DFT results

triclinic CuHg$_{2}$GaSeS$_{3}$ (P1) | HSE06 (remark: doubtful: it includes the strain energy of another functional's geometry) | mixing energy relative to CuHg$_{2}$GaSe$_{4}$ and CuHg$_{2}$GaS$_{4}$ in the I$\bar{4}$ structure: 3.094 meV per atom